Computed values

[r²SCAN] tetragonal Mo2OsB2 (molybdenum osmium boride) (No. 127): net spin moment = 0.00 μB/atom
[PBE0] ilmenite-type zinc metagermanate (No. 148): net spin moment = 0.00 μB/atom
[r²SCAN+rVV10] monoclinic KCuPtSe5 (potassium copper platinum selenide) (No. 11): net spin moment = 0.00 μB/atom
[r²SCAN] tetragonal RuRh8 intermetallic (No. 139): net spin moment = 0.00 μB/atom
[HSE06+D3] tetragonal Ge1 S4 Zn2 (No. 121): net spin moment = 0.00 μB/atom
[r²SCAN] tetragonal Pr3Mg intermetallic (No. 139) (remark: 4f moments left out): net spin moment = 0.00 μB/atom
[r²SCAN] tetragonal Li7VAs4 (lithium vanadium arsenide) (No. 137): net spin moment = 0.00 μB/atom
[r²SCAN] tetragonal MgZr2Cu intermetallic (No. 99): net spin moment = 0.00 μB/atom
[r²SCAN] Ca3Mg7Pt4 (C2/m): net spin moment = 0.00 μB/atom
[r²SCAN] monoclinic La4ZrN4 (lanthanum zirconium nitride) (No. 12) (remark: the magnetic order is undecided): net spin moment = 0.10 μB/atom
[r²SCAN] WRh7 (C2/m): net spin moment = 0.00 μB/atom
[r²SCAN] monoclinic Ca2Ni3O8 (calcium nickel oxide) (No. 12): net spin moment = 0.00 μB/atom
[r²SCAN+rVV10] Hg2InSb5 (Cm): net spin moment = 0.00 μB/atom
[r²SCAN] rhombohedral Pd3AuBi8 intermetallic (No. 148): net spin moment = 0.00 μB/atom
[r²SCAN+rVV10] spinel MgSc2Se4 (Fd-3m): net spin moment = 0.00 μB/atom
[r²SCAN+rVV10] scheelite-type neodymium(III) arsenate (remark: 4f moments left out): net spin moment = 0.00 μB/atom